Calculated properties

bare CoSi2(111) slab whose topmost trilayer is Si–Co–Si, surface Si atom (bonded to 3 Co and 3 Si, and to C of the adsorbate; level with the adsorbate-free surface's top heavy atom; one of 2 alike) beside reacted AlEt3 (split into C2H5Al (on Co and Si) and 2 × C2H5 (on Si)), θ = 0.91 nm⁻²; r²SCAN+rVV10 (remark: other products may be lower); shortest Si–Co bond: 2.33 Å; longest Si-Co bond distance: 2.36 Å; smallest bonded Si–Si distance: 2.55 Å; longest Si-Si bond distance: 2.58 Å; d(Si–C_ads): 1.92 Å